compound & space group & case & theory & result \\
\hline
rhombohedral intermetallic Mo$_{6}$Cu$_{7}$ & R$\bar{3}$m & - & LDA (VWN) & calculated band gap 0.00 eV \\
Lu2Ru3Fe3Si4 & P2/m & - & PBEsol & net moment 0.34 μB/atom \\
wurtzite InN & P63mc & +3% biaxial strain in the (0001) plane & vdW-DF-cx & energy relative to the unstrained cell 18.45 meV/atom; mean in-plane stress, positive in tension 5.922 GPa \\
Pb3C2Ge & P3m1 & +1.5% biaxial strain in the (0001) plane, other dimensions held & MACE-MPA-0 (machine-learned potential) & energy relative to the unstrained cell 3.228 meV/atom; mean in-plane stress, positive in tension 1.450 GPa \\
fcc elemental lithium & - & ε$_{biax}$ = +1% in the (111) plane & PW91 & density of states within about 0.2 eV of the Fermi level 0.498 states/eV per atom; mean Fermi velocity 7.993 10⁵ m/s; energy relative to the unstrained cell 0.464 meV/atom; mean in-plane stress, positive in tension 0.328 GPa \\
B2 IrAl & Pm$\bar{3}$m & - & PBE & mean Fermi velocity 4.387 10⁵ m/s \\
monoclinic ordered HgS$_{0.25}$Se$_{0.25}$Te$_{0.5}$ & Cm & - & PET-MAD-S 1.6 (machine-learned potential) & volume 31.6 Å³/atom \\
orthorhombic titanium vanadium oxide Ti$_{3}$VO$_{8}$ & Immm & - & PBE & lattice constant a 5.889 Å; lattice constant b 6.532 Å; lattice constant c 6.562 Å; density 4.244 g/cm³; mean distance to the nearest neighbour 1.943 Å; shortest distance from O to its first shell of neighbours 1.925 Å \\